Formula	Case	Method	Remark	Base-10 logarithm of the product desorption rate constant in s⁻¹ at 400 °C	log10 of the reaction probability at 400 °C
non-crystalline SiO$_{2}$ with 4.1 surface OH groups per square nanometer	reaction O-H* + MoCl5 → O-MoCl4* + HCl at a full inhibitor layer of butyl(dimethylamino)dimethylsilane (bound by SiMe2(nBu)(NMe2) + H* → SiC6H15* + C2H7N; 2.1 per nm²), less one molecule per cell,, 1.45 nm² periodic slab, gas held at 10 Pa	transition-state theory on r²SCAN+rVV10	not checked against measurements; one patch of a glass that a learned potential made; the slab has a lower form; with estimated vibrations	12.5	-4.9